[PBE+D3(BJ)] Pt2 Se3 Te1 in P3m1: formation energy = -0.4 eV per atom